Simulation summary

| formula | theory | WF [eV] |
|---|---|---|
| Heusler Pd2HfSn (111) | GGA-PBEsol | 4.73 |